Calculated properties

Crystal, Symmetry, Case, Functional, Result
Rb3OsCl8, P63mc, -, r2SCAN+rVV10, field gradient Vzz (Os) -5.39 ×10²¹ V/m²; field gradient's asymmetry (Os) 0.00
In14GaSn, "P4/mmm, #123", -, DFT-r2SCAN, energy above hull 50 meV/atom
kieserite-type MnSeO4·H2O, -, calculated at 300 K, r2SCAN+U, four phonon percent of heat carrying phonons scattering 15; tunnelling percent of conductivity 15
TlAg2SnBr8, P-1, -, r2SCAN+rVV10 shifted to the HSE06 gap, direct absorption at 589 nm 5.7 per μm